Calculated properties

DFT-PBEsol run on TiIrRhPt [Pmmm], +1.5% uniaxial strain along [100] (remark: without LO-TO splitting) finished: maximum zone-center phonon frequency (no LO-TO splitting) = 223 cm-1
vdW-DF run on CrMo₂Co₆Zn₃ [#65] finished: density of states within about 0.4 eV of the Fermi energy = 0.923 states/eV per atom
DFT-r2SCAN run on B₃Al₃P₂Sb₄ [#156] finished: density of states within about 0.4 eV of the Fermi energy = 0.297 states/eV per atom
DFT-r2SCAN run on ordered Zr₀.₅Ti₀.₅PtSi [#115], -1.6% (100) biaxial strain (remark: doubtful) finished: average high-frequency dielectric constant = 15.68, orientationally averaged refractive index in the long-wavelength limit = 3.960
PET-OMAD-S (machine-learned potential) run on ordered Cd₀.₈Zn₀.₂Se [#119] finished: elastic stiffness constant C44 = 23.71 GPa, Poisson's ratio (Hill) = 0.358, polycrystalline longitudinal sound velocity = 3.672 km/s, aggregate shear-wave velocity VS = 1.727 km/s, θD from elastic constants = 193.1 K
PET-OMAD-S (machine-learned potential) run on PdTe₅ [#10] finished: volume per atom = 27 A^3/atom
TPSS run on MgTiRuIr [#216] finished: computed VBM–CBM gap = 0.0 eV
DFT-PBEsol run on Al₂S₂Te [#109] finished: me* = 0.37 m0
DFT-PBEsol run on MgAl2GeN4 [I-42m] finished: minimum optical phonon frequency ω_min at the Γ point (imaginary modes negative) = 279.6 cm-1, average κL at 300 K = 82.17 W/mK, lattice contribution to the thermal conductivity normal to the c axis at 300 K = 83.09 W/mK, κL,c(300 K) = 80.33 W/mK, average lattice thermal conductivity of the isotopically pure crystal at 300 K = 92.73 W/mK
DFT-r2SCAN run on La₅Si₂O₁₂ [#12] finished: volume per atom = 14 A^3/atom
DFT-r2SCAN run on HP-Bi₂O₃, +1.6% biaxial strain in (0001), no Poisson relaxation finished: average high-frequency dielectric constant = 6.150, orientationally averaged refractive index in the long-wavelength limit = 2.480, ne − no = 0.054; vs measured: unstrained Bi2O3 (P21/c): refractive index = 2.48 (at 580 nm)
DFT-r2SCAN run on Ga₂BAs₃ [#156] finished: volume per atom = 20 A^3/atom
PET-OMAD-S (machine-learned potential) run on Cd₄Hg₂S₃Se₃ [#8] finished: E_form = -0.5 eV atom⁻¹
MS0 run on K4ICl7 [P1] (remark: doubtful) finished: me* = 1.33 m0
DFT (LDA) run on AsSb₃Se₄Te₂ [#6] (remark: doubtful: the gap is so narrow that the bands may be crossed or inverted) finished: computed VBM–CBM gap = 0.0 eV
DFT-PBEsol run on NiZnSi [P42/mmc] finished: minimum optical phonon frequency ω_min at the Γ point (imaginary modes negative) = -38.78 cm-1
DFT-HSE06 run on HfTiLi [#129] finished: bulk modulus = 44 GPa
SOGGA11 run on ScPSe [#139] finished: E_form = -1.4 eV atom⁻¹
DFT-r2SCAN run on W₂MoGeC₄ [#156], +1% biaxial strain in (11-20), no Poisson relaxation (remark: without LO-TO splitting) finished: maximum zone-center phonon frequency (no LO-TO splitting) = 701 cm-1
MACE-MPA-0 (machine-learned potential) run on MgLaPd₂Ga [#119] finished: volume per atom = 21 A^3/atom
DFT-r2SCAN run on PbGe₃C₂ [#156], pressure: 5 GPa finished: minimum optical phonon frequency ω_min at the Γ point (imaginary modes negative) = 61.18 cm-1
DFT-HSE06 run on LiCu₃ [#221], +2.4% shear, axes [110] and [001] finished: minimum optical phonon frequency ω_min at the Γ point (imaginary modes negative) = 156.5 cm-1
DFT-HSE06 run on Pt3Al [Pm-3m], -2.25% uniaxial strain along [111] finished: minimum optical phonon frequency ω_min at the Γ point (imaginary modes negative) = 100.3 cm-1
DFT-HSE06 run on Ca₃SeC₃ [#187] (remark: without LO-TO splitting) finished: maximum zone-center phonon frequency (no LO-TO splitting) = 1764 cm-1